Calculated properties

crystal	system	method	remark	most stable defect charge state with the Fermi energy at the top of the silicon valence band [e]	equilibrium charge state at EF = EC in Si [e]
interstitial H near the interfaces of HfO2 over SiO2 on Si(110)	2.7 Å into the amorphous SiO2 from interface 3, the second interface of SiO2 with HfO2, bonded to 1 O at charge +1, bonded to 1 Hf at charge -1	DFT-r2SCAN	one site in one model; shallow levels aren't counted; its depth differs with its charge	1	-1
Si vacancy near the interface of SiO2 on Si(001) under 1.5% biaxial tension	2.1 Å from interface 1 into the Si, bonded to 4 Si atoms	TASK	one site in one model; shallow levels aren't counted; the defect moves or rebonds away from this site; includes a wider rearrangement of the stack; a lower state of another sort isn't counted	0.00	-1